amorphous SiO2 with 4.1 OH per nm², band of the scissor of CH2 bonded to two C (mixed with the antisymmetric deformation of CH3 bonded to C; one mode per cell) at the reacting site before the step O-H* + O-Si(nPr)Cl2* → (O)2Si(nPr)Cl* + HCl (earlier: Si(nPr)Cl3 binds at O-H and loses Cl as HCl), 1.5 nm² cell
functional: DFT (PBEsol)
remark: not checked against measurements; one small patch, and a learned potential made the glass; rough, from few k-points
infrared intensity (per cell, summed over both in-plane directions): 1.4 km/mol